First-principles data

HSE12 run on CsAg2ScP2O8 (P-3m1) (remark: without LO-TO splitting) finished: top zone-centre optical mode = 1168 cm⁻¹
LDA run on trigonal Zr2Sn3S10 (P-3m1) (remark: without LO-TO splitting) finished: top zone-centre optical mode = 362 cm⁻¹
PBEsol run on tetragonal ZnGaAlS4 (I-4) finished: minimum optical phonon frequency ω_min at the Γ point (imaginary modes negative) = 105.9 cm⁻¹, mean κ_lat (T = 300 K) = 11.82 W/(m K), lattice thermal conductivity κ_⊥ (normal to c) at room temperature = 10.67 W/(m K), lattice thermal conductivity κ_L along c at room temperature = 14.11 W/(m K), directionally averaged lattice thermal conductivity at room temperature without isotope scattering = 12.14 W/(m K)
SevenNet-0 (machine-learned potential) run on tetragonal ZrAuCu (I4mm) finished: bulk modulus B_0 = 153 GPa